Al₅Ga₃As₆Sb₂ (R3m) by BEEF-vdW => elastic modulus C33 117.9 GPa, elastic modulus C44 30.91 GPa, Poisson's ratio (Hill) 0.246, empirical Vickers hardness estimate 5.202 GPa
NbRb₂Cl₄Br₂ (I4/mmm) by DFT (PBEsol) => elastic modulus C33 20.44 GPa, elastic modulus C44 9.15 GPa, Poisson's ratio (Hill) 0.274, longitudinal acoustic velocity (polycrystalline average) 2.560 km s⁻¹, vt (polycrystal) 1.429 km s⁻¹, elastic Debye temperature θD 154.5 K